Calculated properties

With the study of adsorption in HSE06 (starting from r2SCAN's structures), we obtain for trirutile magnesium tantalate(100) (slab: large) an OH adsorption energy (HSE06) of 1.66 eV.

With the study of adsorption in HSE06 (starting from r2SCAN's structures), we obtain for a (0001) slab of KBiO3 (potassium bismuthate) [R-3, No. 148] (slab: large) an OH adsorption energy (HSE06) of 2.47 eV.